Calculated properties

At the rev-vdW-DF2 level, orthorhombic S1 Se1 Si1 (Pccm) (remark: doubtful: it relaxed to a cell whose proportions differ from the given one's by over 8%) shows an energy relative to the Pbcm ordering with 33% unlike pairs of 6.529 meV per atom.